Calculated properties

Q: What does B3LYP give for Ge1 O4 Si1 (#216) (at 5 GPa)?
A: The calculated band-gap energy is 6.62 eV.

Task: estimate the HSE06@PBE result for SnGe2Si3N8 (Pm) (-2% uniaxial strain along [001]).
Answer: calculated band-gap energy 3.85 eV

Task: estimate the HSE06@PBE result for Ge1 Mg2 O6 Sn1 (#146) (+2% biaxial strain in the (11-20) plane).
Answer: calculated band-gap energy 3.50 eV

As measured, Li1 P1 Zn1 (F-43m) has a band gap of 2.04 eV (half-Heusler).
Q: What does PBE+D3 give for Li1 P1 Zn1 (#216)?
A: The calculated band-gap energy is 1.33 eV.

Q: What does DFT-LDA give for WMoSi4 (C2/m) (+0.75% biaxial strain in the (001) plane)?
A: The calculated band-gap energy is 0.00 eV.

Q: What does DFT (PBE) give for HfZrGe2O8 (Pmmm) (+2% biaxial strain in the (001) plane)?
A: The calculated band-gap energy is 0.65 eV.

Task: estimate the hybrid DFT (HSE06) result for ScCu2GaO4 (P-3m1).
Answer: calculated band-gap energy 2.52 eV

Q: What does PBE0 give for As1 Ga4 P2 Sb1 (#111) (on the lattice of In4P2AsSb) (remark: doubtful: the run may have ended in a false, metastable or unconverged electronic or spin state)?
A: The calculated band-gap energy is 0.00 eV.